Simulation summary

Q: What does r2SCAN+rVV10 give for initially bare Al(100), after adsorbing 6.3 S per nm² (1.27 nm² cell) (remark: a rebuilt layer, which a real surface needn't reach; from a provisional projection)?
A: The average back-bond ICOHP to Al before surface modification (bonds that stay intact, surface Al that receives 1 added S) is -2.06 eV and the back-bond strength as mean ICOHP after modification, intact Al–Al bonds of surface Al bonded to 1 added S is -1.52 eV.